Simulation summary

crystal  symmetry  system  method  remark  result
GaAl₄P₄As  Cm  (010) surface, slab thickness = 7.8 Å  r²SCAN  -  computed smallest valence-to-conduction band gap at the same k-point 1.819 eV
YCuSe₂  P3m1  (11-20) surface, slab thickness = 4.0 Å  N12-SX  -  computed smallest valence-to-conduction band gap at the same k-point 2.941 eV
CdZn4Se2Te3  R3m  (11-20) surface, 4.2 Å film  r²SCAN  -  computed smallest valence-to-conduction band gap at the same k-point 2.768 eV
K2NaI3  Immm  -  HSE06  -  computed smallest valence-to-conduction band gap at the same k-point 4.675 eV
Na2HOBr  P21/m  (010) surface, 7.4 Å film  HISS+SOC  -  computed smallest valence-to-conduction band gap at the same k-point 5.726 eV
β-TcCl₃  -  sheet, 3 layers thick  HSE06+D3(BJ)  doubtful  computed smallest valence-to-conduction band gap at the same k-point 1.053 eV
BaZnSn  P6₃/mmc  (11-20) surface, slab thickness = 9.3 Å  HSE06  -  computed smallest valence-to-conduction band gap at the same k-point 0.514 eV
CdHg3Se2Te2  R3m  (11-20) surface, 8.9 Å film  HSE06  -  computed smallest valence-to-conduction band gap at the same k-point 1.452 eV
Th2N2Se  P-3m1  (11-20) surface, 6.0 Å film  HISS  -  computed smallest valence-to-conduction band gap at the same k-point 2.579 eV
Al₅PSb₄  I-4  (100) surface, slab thickness = 19.0 Å  HSE06  -  computed smallest valence-to-conduction band gap at the same k-point 0.923 eV
Sb₂S₂Te  R3m  sheet, number of layers: 1  HSE06+D3(BJ)  -  computed smallest valence-to-conduction band gap at the same k-point 1.507 eV; hole conductivity effective mass (directional harmonic mean) 0.522 m_0
TiSn4S5Se5  Cm  sheet, 1 layer  HSE06+D3(BJ)  -  computed smallest valence-to-conduction band gap at the same k-point 1.417 eV
Ba₅O₄  I4/m  (101) surface, slab thickness = 9.3 Å  r²SCAN  doubtful: the gap is so narrow that the bands may be crossed or inverted  computed smallest valence-to-conduction band gap at the same k-point 0.159 eV
Zn6S5Te  C2  -  HISS  -  computed smallest valence-to-conduction band gap at the same k-point 3.165 eV; hole conductivity effective mass (directional harmonic mean) 0.427 m_0
Sc2S2BrI  Pmm2  sheet, 2 layers  HSEsol  -  computed smallest valence-to-conduction band gap at the same k-point 2.734 eV
NaAgN₂O₄  Fdd2  (100) surface, slab thickness = 9.6 Å  BLYP  -  computed smallest valence-to-conduction band gap at the same k-point 2.120 eV